Simulation summary

## VZnAlGa (Pmm2), 2 + 2 superlattice
DFT (PBEsol) results
N(E) within ~0.4 eV of E$_{F}$: 0.573 states/eV per atom

## Ta$_{2}$Nb$_{5}$V$_{5}$ intermetallic (#13), 2:2 superlattice
DFT (PBEsol) results
N(E) within ~0.4 eV of E$_{F}$: 1.371 states/eV per atom

## hafnium germanide (Hf$_{2}$Ge) (#140)
AM05 results
remark: doubtful
N(E) within ~0.4 eV of E$_{F}$: 0.440 states/eV per atom

## WNbS4 (P-6m2)
r2SCAN+D3(BJ) results
N(E) within ~0.4 eV of E$_{F}$: 0.369 states/eV per atom

## Hf2TaWSi2 (Pmn21), 2 + 2 superlattice
DFT (r2SCAN) results
N(E) within ~0.4 eV of E$_{F}$: 0.239 states/eV per atom

## B2 CoGa (#221)
WC results
N(E) within ~0.4 eV of E$_{F}$: 0.623 states/eV per atom

## zirconium tantalum nickel silicide (ZrTa$_{2}$NiSi$_{4}$) (#6)
LAK results
N(E) within ~0.4 eV of E$_{F}$: 0.323 states/eV per atom

## SSeTa (#8)
rVV10 results
N(E) within ~0.4 eV of E$_{F}$: 0.496 states/eV per atom

## LaAg$_{2}$AlPb intermetallic (#123), 2:2 superlattice
DFT (PBEsol) results
N(E) within ~0.4 eV of E$_{F}$: 0.466 states/eV per atom

## MoS$_{3}$SeTa (#26)
TM results
N(E) within ~0.4 eV of E$_{F}$: 0.458 states/eV per atom

## gadolinium iridium rhodium carbide (Gd$_{2}$Ir$_{3}$Rh$_{3}$C$_{2}$) (#166), 2:2 superlattice
DFT (r2SCAN) results
N(E) within ~0.4 eV of E$_{F}$: 0.360 states/eV per atom
spin polarization ratio near the Fermi energy: 0.94 %
largest single-site spin moment (m$_{max}$): 6.795 μ_B

## CaGeRu$_{2}$Si (#107)
TM results
N(E) within ~0.4 eV of E$_{F}$: 0.458 states/eV per atom

## Fe$_{2}$GePdPtSi (#99), 1:1 superlattice
DFT (PBEsol) results
N(E) within ~0.4 eV of E$_{F}$: 0.699 states/eV per atom
spin polarization ratio near the Fermi energy: -67.40 %
largest single-site spin moment (m$_{max}$): 1.857 μ_B
magnetocrystalline anisotropy energy E$_{MCA}$ (positive favors an easy axis): 0.240 meV/atom
K$_{MCA}$ (> 0 for an easy axis): 2.912 MJ/m³
orbital magnetic moment of the most magnetic element: 0.047 μ_B

## ordered Hf$_{0.5}$Zr$_{0.5}$RhPdAg (#47), 1:1 superlattice
SOGGA results
N(E) within ~0.4 eV of E$_{F}$: 0.306 states/eV per atom

## CoPb2 (I4/mcm)
HISS results
N(E) within ~0.4 eV of E$_{F}$: 0.437 states/eV per atom

## scandium hafnium phosphide (ScHf$_{2}$P) (#63)
DFT (PBEsol) results
N(E) within ~0.4 eV of E$_{F}$: 0.811 states/eV per atom

## YbNi2As2 (I4/mmm)
DFT (PBEsol) results
remark: doubtful: the average over energy may be far from the value at the Fermi level itself, and can even change the other way
N(E) within ~0.4 eV of E$_{F}$: 2.161 states/eV per atom

## PtRhIn$_{4}$ intermetallic (#59), 2:2 superlattice
DFT (PBEsol) results
remark: doubtful: the k-mesh, or the interpolation on it, may be too coarse
N(E) within ~0.4 eV of E$_{F}$: 0.426 states/eV per atom

## UNi$_{4}$Sn intermetallic (#216)
DFT (r2SCAN) results
N(E) within ~0.4 eV of E$_{F}$: 1.758 states/eV per atom

## BC$_{2}$W$_{2}$ (#44)
DFT (PBEsol) results
N(E) within ~0.4 eV of E$_{F}$: 0.412 states/eV per atom

## Cu2Zn2Ge (P-3m1)
HSE12s results
N(E) within ~0.4 eV of E$_{F}$: 0.196 states/eV per atom

## magnesium aluminum yttrium carbide (MgAlY$_{6}$C$_{2}$) (#123), 1:1 superlattice
BLYP results
N(E) within ~0.4 eV of E$_{F}$: 0.743 states/eV per atom

## Pt$_{2}$Cu$_{3}$Au$_{3}$ intermetallic (#13), 2:2 superlattice
OFR2 results
N(E) within ~0.4 eV of E$_{F}$: 0.399 states/eV per atom

## LuVCo$_{4}$ intermetallic (#216)
TASK results
N(E) within ~0.4 eV of E$_{F}$: 1.119 states/eV per atom
spin polarization ratio near the Fermi energy: -18.92 %
largest single-site spin moment (m$_{max}$): 2.158 μ_B

## ordered Ag$_{2}$In$_{0.5}$Ga$_{0.5}$ (#38), 1:1 superlattice
HSEsol results
N(E) within ~0.4 eV of E$_{F}$: 0.237 states/eV per atom

## ordered Zn$_{0.5}$Cd$_{0.5}$SbP (#6), 2:2 superlattice
MS0 results
N(E) within ~0.4 eV of E$_{F}$: 0.323 states/eV per atom

## body-centered cubic gold
rSCAN results
N(E) within ~0.4 eV of E$_{F}$: 0.269 states/eV per atom

## ZrCu2Ag3 (Imm2)
DFT (PBEsol) results
N(E) within ~0.4 eV of E$_{F}$: 0.492 states/eV per atom

## Hf6MnInBi (P-6)
revTPSS results
N(E) within ~0.4 eV of E$_{F}$: 0.946 states/eV per atom

## LaPdAl$_{2}$ intermetallic (#63)
r2SCAN-L results
N(E) within ~0.4 eV of E$_{F}$: 0.758 states/eV per atom

## MgCdCo2Ni2In2 (P-4m2), 1 + 1 superlattice
PBEsol+SOC results
N(E) within ~0.4 eV of E$_{F}$: 0.731 states/eV per atom
largest single-site spin moment (m$_{max}$): 0.411 μ_B
largest orbital moment magnitude on any atom: 0.041 μ_B

## As$_{2}$Ga$_{3}$In$_{3}$Sb$_{4}$ (#21), 2:2 superlattice
HSE12 results
N(E) within ~0.4 eV of E$_{F}$: 0.338 states/eV per atom